Calculated properties

| formula | symmetry | lab value | method | result |
|---|---|---|---|---|
| Mg2PdAl | P63/mmc | - | GGA-PBEsol | crystallographic density D_x 4.24 g cm⁻³; DOS at E_F 0.31 per eV per atom |
| RbBiTe2 | R-3m | - | r2SCAN meta-GGA | crystallographic density D_x 5.82 g cm⁻³; energy above the convex hull of competing phases -54 meV/atom; E_coh 2.62 eV per atom |
| Li4Zn7Sn3P10 | C2 | - | r²SCAN+rVV10 | crystallographic density D_x 4.22 g cm⁻³; energy above the convex hull of competing phases 24 meV/atom; E_coh 3.10 eV per atom |
| Zr5Ge3C | P63/mcm | - | r2SCAN meta-GGA | crystallographic density D_x 7.11 g cm⁻³; energy above the convex hull of competing phases -13 meV/atom; E_coh 6.26 eV per atom; DOS at E_F 0.58 per eV per atom |
| TlSbSe2 | R-3m | - | r2SCAN meta-GGA | crystallographic density D_x 6.97 g cm⁻³; E_coh 2.81 eV per atom |
| hexagonal monocalcium aluminate | - | CaAl2O4 (P21/c): density 2.981 g/cm³ (298 K) | r2SCAN meta-GGA | crystallographic density D_x 2.94 g cm⁻³; energy above the convex hull of competing phases 20 meV/atom; E_coh 6.25 eV per atom |
| pyrite-type MgSe2 | Pa-3 | - | r²SCAN+rVV10 | crystallographic density D_x 4.53 g cm⁻³; energy above the convex hull of competing phases -22 meV/atom; E_coh 3.41 eV per atom |
| RbTl2Cr3O12 | C2/m | - | r²SCAN+rVV10 | crystallographic density D_x 4.80 g cm⁻³; energy above the convex hull of competing phases 6 meV/atom; E_coh 4.48 eV per atom |
| Be2AlB2 | I4/mmm | - | r2SCAN meta-GGA | crystallographic density D_x 2.70 g cm⁻³; energy above the convex hull of competing phases 74 meV/atom; E_coh 4.73 eV per atom; DOS at E_F 0.13 per eV per atom |
| rubidium cyanate | P4/nmm | - | r2SCAN meta-GGA | crystallographic density D_x 2.80 g cm⁻³; E_coh 5.07 eV per atom |
| V6RhGa | Pm-3 | - | r2SCAN meta-GGA | crystallographic density D_x 7.43 g cm⁻³; E_coh 4.84 eV per atom; DOS at E_F 0.99 per eV per atom |
| cobalt digermanide | Cmce | CoGe2 (face-centered orthorhombic): density 7.5 g/cm³ | r2SCAN meta-GGA | crystallographic density D_x 8.00 g cm⁻³; energy above the convex hull of competing phases 60 meV/atom; E_coh 4.17 eV per atom; DOS at E_F 0.33 per eV per atom |
| TmMgZn4 | F-43m | - | r2SCAN meta-GGA | crystallographic density D_x 7.35 g cm⁻³; DOS at E_F 0.303 per eV per atom |
| AcRu2Si2 | I4/mmm | - | r2SCAN meta-GGA | crystallographic density D_x 8.49 g cm⁻³; energy above the convex hull of competing phases -166 meV/atom; DOS at E_F 0.31 per eV per atom |
| Li2CeN2 | P-3m1 | - | r²SCAN+rVV10 | crystallographic density D_x 5.06 g cm⁻³; energy above the convex hull of competing phases -143 meV/atom; E_coh 4.59 eV per atom |
| TiZnSi | P4/nmm | - | r2SCAN meta-GGA | crystallographic density D_x 5.39 g cm⁻³; energy above the convex hull of competing phases 113 meV/atom; E_coh 4.03 eV per atom; DOS at E_F 0.32 per eV per atom |
| Cs2TiO2F2 | Fmm2 | - | r²SCAN+rVV10 | crystallographic density D_x 5.07 g cm⁻³; energy above the convex hull of competing phases 54 meV/atom; E_coh 5.07 eV per atom |
| magnesium scandium sulfide thiospinel | - | - | r2SCAN meta-GGA | crystallographic density D_x 2.66 g cm⁻³; energy above the convex hull of competing phases -14 meV/atom; E_coh 5.15 eV per atom |
| NbMoSn | Cmcm | - | r2SCAN meta-GGA | crystallographic density D_x 9.35 g cm⁻³; energy above the convex hull of competing phases 166 meV/atom; E_coh 5.04 eV per atom; DOS at E_F 0.74 per eV per atom |
| Fe2OsIr | Fm-3m | - | r2SCAN meta-GGA | crystallographic density D_x 15.51 g cm⁻³; E_coh 6.16 eV per atom; DOS at E_F 0.462 per eV per atom |
| sodium permanganate | I41/a | - | r2SCAN meta-GGA | crystallographic density D_x 3.05 g cm⁻³; E_coh 4.08 eV per atom |
| NaAl2B4 | Immm | - | GGA-PBEsol | crystallographic density D_x 2.86 g cm⁻³; DOS at E_F 0.13 per eV per atom |
| Na4Si5O12 | Ima2 | - | r²SCAN+rVV10 | crystallographic density D_x 2.50 g cm⁻³; energy above the convex hull of competing phases 11 meV/atom; E_coh 5.78 eV per atom |
| Sr3PbN | Pm-3m | - | GGA-PBE | crystallographic density D_x 5.44 g cm⁻³; energy above the convex hull of competing phases -48 meV/atom; E_coh 3.20 eV per atom; DOS at E_F 0.91 per eV per atom |